Computed values

Cl4 Co1 Li1 Rb1 (P21/m) / r²SCAN+U+rVV10 shifted to the HSE06 gap / b-axis refractive index at 589 nm: 1.68 / principal refractive index at 589 nm (13° from a): 1.70 / principal refractive index at 589 nm (axis inclined 26° to c): 1.70
SnSO4 (P21/c) / r²SCAN shifted to the HSE06 gap / b-axis refractive index at 589 nm: 1.80 / principal refractive index at 589 nm (axis inclined 28° to c): 1.83 / principal refractive index at 589 nm (31° from a): 1.86
O6 Si2 V1 Zn1 (C2/c) / r²SCAN+U shifted to the HSE06 gap / principal refractive index at 589 nm (3° from a): 1.73 / b-axis refractive index at 589 nm: 1.75 / refractive index (589 nm, nearly ⊥ ab plane): 1.79
K2 Mn1 O11 U3 (R-3c) / r²SCAN+U shifted to the HSE06 gap / refractive index perpendicular to the c axis at 589 nm: 2.23 / c-axis refractive index at 589 nm: 2.21
Br5 Cl1 Tc1 Tl2 (I4mm) / r²SCAN+rVV10 shifted to the HSE06 gap / refractive index perpendicular to the c axis at 589 nm: 2.50 / c-axis refractive index at 589 nm: 2.48
Sr3P2 (strontium phosphide) (P-3m1) / r²SCAN+rVV10 shifted to the HSE06 gap / refractive index perpendicular to the c axis at 589 nm: 3.53 / c-axis refractive index at 589 nm: 3.15
F6 Rh1 Tl1 (C2/m) / r²SCAN+rVV10 shifted to the HSE06 gap / b-axis refractive index at 589 nm: 1.74 / principal refractive index at 589 nm (axis inclined 36° to c): 1.96 / principal refractive index at 589 nm (48° from a): 2.31
F6 Fe1 Nb1 (P-1) / r²SCAN+U shifted to the HSE06 gap / refractive index at 589 nm for light polarized along a: 1.60 / n(589 nm, E nearly ⊥ ac): 1.62 / principal refractive index at 589 nm (axis inclined 29° to c): 1.67